| Crystal | Space group | Method | m_e* [mₑ] |
|---|---|---|---|
| monoclinic NbOBr₂ | C2 | r²SCAN+rVV10 | 1.00 |
| orthorhombic Ba₂MgHfSe₅ | Cmc2₁ | r²SCAN+rVV10 | 0.50 |
| tetragonal Bi₂MoO₆ | P4₂/mnm | r2SCAN | 0.64 |
| rhombohedral PbPaBr₆ | R-3 | r²SCAN+rVV10 | 3.20 |
| monoclinic TlAg₂ReBr₈ | P2/m | r²SCAN+rVV10 | 0.71 |
| triclinic V₅O₉ | P1 | r²SCAN+U | 5.80 |
| norbergite-type Fe₃BO₆ | - | r²SCAN+U | 7.60 |
| Cs2Tl2SnBr6 | C2/m | r²SCAN+rVV10 | 0.57 |
| tetragonal Ag₃InAl₂Se₆ | I-4 | r²SCAN+rVV10 | 0.15 |
| monoclinic C₁₂H₂₀BPSi | P2₁ | r²SCAN+rVV10 | 4.80 |
| YAlO3 | R-3c | r2SCAN | 1.20 |
| orthorhombic KGdHgS₃ | Cmcm | r²SCAN+rVV10 | 0.37 |
| Rb2Li2TeSe | P4mm | r²SCAN+rVV10 | 0.29 |
| rhombohedral Ca₄NiO₆ | R-3c | r²SCAN+U | 2.70 |
| Hf2Ni2GaBi | I-42d | r2SCAN | 0.59 |
| orthorhombic ZrSnS₄ | Pmn2₁ | r²SCAN+rVV10 | 0.52 |
| orthorhombic RhPTe | Pca2₁ | r2SCAN | 1.10 |
| monoclinic RbBePuSe₃ | P2₁/m | r²SCAN+rVV10 | 21.00 |
| monoclinic Na₃Sc₂AlO₆ | C2/m | r2SCAN | 1.50 |
| rhombohedral ordered SrSe₀.₇₅S₀.₂₅ | R-3m | r²SCAN+rVV10 | 0.40 |
| Ba2CuGaS4 | P21/m | r2SCAN | 0.44 |
| MgTiIrAl | F-43m | r2SCAN | 0.96 |
| monoclinic RbNa₂In₃Br₆ | C2/m | r²SCAN+rVV10 | 0.80 |
| KCaNdCl6 | P-31c | r²SCAN+rVV10 | 4.00 |
| monoclinic C₂H₁₀Cl₂N₂O | P2₁/c | r²SCAN+rVV10 | 1.50 |
| rhombohedral Ag₂AuInBr₆ | R3 | r²SCAN+rVV10 | 0.28 |
| SrBe2Si2O7 | Pmn21 | r2SCAN | 0.47 |
| rhombohedral ZnMnS₂ | R3m | r2SCAN | 2.10 |
| trigonal Sr₃Ga₃Ge₂NbO₁₄ | P321 | r2SCAN | 0.94 |
| monoclinic SnGe₂O₆ | C2/c | r2SCAN | 0.35 |
| RbC3O3 | C2/m | r2SCAN | 2.10 |
| AgZn2GaTe4 | I-42m | r²SCAN+rVV10 | 0.11 |